DFT results

r²SCAN+SOC run on AgIn (10-10) surface (P6/mmm), 8.2 Å slab (remark: doubtful: it includes the strain energy of another functional's geometry) finished: surface energy = 0.5 J/m²
r²SCAN+rVV10 run on MgSnGe2O6 (R3) finished: lattice constant a = 5.019 Å, lattice constant c = 18.66 Å, density = 4.703 g/cm³, mean distance to the nearest neighbour = 1.930 Å, mean spacing of the layers = 6.219 Å
PET-OMat-S+D3(BJ) (machine-learned potential) run on InAl5As3Sb3 (P3m1), Si substitutional on Sb (site 3 of 3), substituted fraction x = 1/9 finished: substitution energy = 0.7 eV
GW (G₀W₀@r²SCAN) run on BeH2O2 (P212121), Au substituting for Be, 1 in 8 finished: calculated gap between filled and empty levels = 3.189 eV